Computed values

HfIn2Nb3 (P1) was studied in HSEsol (remark: doubtful: the cell and its end members may not have kept one structure), where its ΔE_mix vs. Cmcm Nb2In and Cmcm Hf2In equals 30.10 meV/atom.